PBE0-D3(BJ)//ωB97X-D3(BJ) run on gaseous SiCl2(NHMe2), name: dichloro(dimethylamine)silicon (remark: not checked against measurements) finished: vertical ionisation energy (VIE) = 8.16 eV, adiabatic ionization potential = 7.33 eV, EA (adiabatic, anion made up of loosely associated fragments) = 0.40 eV, vertical detachment energy of the anion (weakly bound fragments) = 2.65 eV
ωB97M-V//ωB97X-D3(BJ) run on gaseous AlCl(NEt2), name: chloro(diethylamido)aluminium (remark: not checked against measurements) finished: vertical ionisation energy (VIE) = 7.66 eV, adiabatic ionization potential = 6.30 eV, electron affinity (vertical) = 1.23 eV, adiabatic electron affinity EA_ad = 1.87 eV, negative-ion vertical detachment energy = 2.29 eV
CCSD(T)//ωB97X-D3(BJ) run on gaseous 4-NCC6H4NH2, name: 4-aminobenzonitrile finished: vertical ionisation energy (VIE) = 8.48 eV, adiabatic ionization potential = 8.23 eV
PBE0-D3(BJ)//ωB97X-D3(BJ) run on gaseous PHMe, name: hydrido(methyl)phosphorus (remark: not checked against measurements) finished: vertical ionisation energy (VIE) = 8.96 eV, adiabatic ionization potential = 8.80 eV, electron affinity (vertical) = 0.69 eV, adiabatic electron affinity EA_ad = 0.75 eV, negative-ion vertical detachment energy = 0.77 eV
r2SCAN-D4//ωB97X-D3(BJ) run on gaseous Ru(acac)(CO)2, name: (acetylacetonato)dicarbonylruthenium (remark: not checked against measurements) finished: vertical ionisation energy (VIE) = 8.12 eV, adiabatic ionization potential = 7.53 eV, electron affinity (vertical) = 1.79 eV, adiabatic electron affinity EA_ad = 1.99 eV, negative-ion vertical detachment energy = 2.10 eV
PBE0-D3(BJ)//ωB97X-D3(BJ) run on gaseous GeH3(vinyl), name: vinylgermane (remark: not checked against measurements) finished: vertical ionisation energy (VIE) = 10.03 eV, adiabatic ionization potential = 9.46 eV
ωB97M-V//ωB97X-D3(BJ) run on gaseous PdOBr, name: bromooxopalladium (remark: not checked against measurements; spin-contaminated) finished: vertical ionisation energy (VIE) = 9.95 eV
PBE0-D3(BJ)//ωB97X-D3(BJ) run on gaseous AlH(NHMe), name: hydrido(methylamido)aluminium (remark: not checked against measurements) finished: vertical ionisation energy (VIE) = 7.69 eV, adiabatic ionization potential = 6.85 eV, electron affinity (vertical) = 0.57 eV, adiabatic electron affinity EA_ad = 0.93 eV, negative-ion vertical detachment energy = 1.19 eV
PBE0-D3(BJ)//ωB97X-D3(BJ) run on gaseous SO2Br2, name: dibromodioxosulfur (remark: not checked against measurements) finished: vertical ionisation energy (VIE) = 11.07 eV, adiabatic ionization potential = 10.82 eV, electron affinity (vertical) = 1.73 eV, adiabatic electron affinity EA_ad = 3.19 eV, negative-ion vertical detachment energy = 4.30 eV
PBE0-D3(BJ)//ωB97X-D3(BJ) run on gaseous AlMe3(SMe2), name: (dimethyl sulfide)trimethylaluminium (remark: not checked against measurements) finished: vertical ionisation energy (VIE) = 8.68 eV, adiabatic ionization potential = 7.79 eV, EA (adiabatic, anion made up of loosely associated fragments) = 0.26 eV, vertical detachment energy of the anion (weakly bound fragments) = 3.39 eV
r2SCAN-D4//ωB97X-D3(BJ) run on gaseous Bi(OMe)2, name: dimethoxobismuth (remark: not checked against measurements) finished: vertical ionisation energy (VIE) = 7.55 eV, adiabatic ionization potential = 7.10 eV, electron affinity (vertical) = 1.10 eV, adiabatic electron affinity EA_ad = 1.42 eV, negative-ion vertical detachment energy = 1.46 eV
B2GP-PLYP-D3(BJ)//ωB97X-D3(BJ) run on gaseous SiMe(OH)2, name: dihydroxo(methyl)silicon (remark: not checked against measurements) finished: vertical ionisation energy (VIE) = 7.66 eV, adiabatic ionization potential = 6.28 eV, electron affinity (vertical) = 0.40 eV, adiabatic electron affinity EA_ad = 0.97 eV, negative-ion vertical detachment energy = 1.58 eV
PBE0-D3(BJ)//ωB97X-D3(BJ) run on gaseous SiMe3(iPr), name: isopropyltrimethylsilane (remark: not checked against measurements) finished: vertical ionisation energy (VIE) = 9.28 eV, adiabatic ionization potential = 8.27 eV
r2SCAN-D4//ωB97X-D3(BJ) run on gaseous SiClBrI2, name: bromochlorodiiodosilane (remark: this method's mean absolute error is over its lab check's limit) finished: vertical ionisation energy (VIE) = 9.23 eV
ωB97M-V//ωB97X-D3(BJ) run on gaseous HfF3Cl, name: chlorotrifluorohafnium (remark: not checked against measurements) finished: vertical ionisation energy (VIE) = 12.64 eV, adiabatic ionization potential = 12.06 eV, adiabatic electron affinity EA_ad = 0.62 eV, negative-ion vertical detachment energy = 2.22 eV
PBE0-D3(BJ)//ωB97X-D3(BJ) run on gaseous (SiMeCl2)2, name: 1,1,2,2-tetrachloro-1,2-dimethyldisilane finished: vertical ionisation energy (VIE) = 9.54 eV, adiabatic ionization potential = 8.89 eV